DFT results

Crystal	Space group	System	Theory	Remark	Result
trigonal HfZr2S2Se4	P3m1, trigonal	ε_biax = +1.5% in the (0001) plane, all other strains zero	r²SCAN+D3(BJ)	without LO-TO splitting	highest-frequency Γ mode without LO–TO splitting 312 1/cm
HfTiNS	P63mc	-	rev-vdW-DF2	-	enthalpy of formation -1.81 eV per atom